Crystal  Space group  Functional  Bulk modulus [GPa]  experiment
NiPtLaSi2  I4mm  PET-OMat-S (machine-learned potential)  120  -
ZnHg2Cd3Te6  P3m1  GGA-PBE  34  -
GeCSi6O16  P-4  SevenNet-0 (machine-learned potential)  32  -
Ti3Sr2BaO9  P-3m1  rigid-ion Morse (force field)  166  -
AlIn  P4/mmm  GGA-PBEsol  55  -
zinc oxide  F-43m  AM05  141  ZnO (wurtzite, P63mc): bulk modulus = 144 GPa (single crystal, average computed from measured stiffnesses)
Zr3CN2  P-3m1  GGA-PBEsol  259  -
ordered PbTe0.25S0.75  Pm-3m  GGA-PBE  48  -
MgNa4Te2Cl2  I4/mmm  LDA  33  -
ordered AlP0.4As0.6  Cm  PET-OMAD-S (machine-learned potential)  74  -
MoW3Ge3Si5  Cm  PET-MAD-S 1.6 (machine-learned potential)  189  -
NiAl3  Pm-3m  MACE-MPA-0 (machine-learned potential)  117  -
ordered ZnTe0.75Se0.25  P-43m  Stillinger-Weber (force field)  64  -
sodium selenide  I4/mmm  SevenNet-l3i5+D3(BJ) (machine-learned potential)  29  -
Al3GaN3P  P3m1  GGA-PBE  144  -
In4AsP3  Cm  PET-OMat-S (machine-learned potential)  55  -
Al2Ga3As4P  Cm  GFN1-xTB (tight binding)  63  -
Ni2BiAsP2  P21  PET-OMat-S (machine-learned potential)  106  -
ZnScGaO4  Imma  r2SCAN+D3(BJ)  180  -
ZnHg3Cd2Se6  Cm  PET-MAD-S 1.6 (machine-learned potential)  49  -
AlGa3P4  P-43m  LDA  92  -
Zr2HfN3  P-3m1  GGA-PBE  254  -
Cu3Au-type AuAg3  -  EAM (force field)  113  -
PbCd3Se4  Pm-3m  optB88-vdW  55  -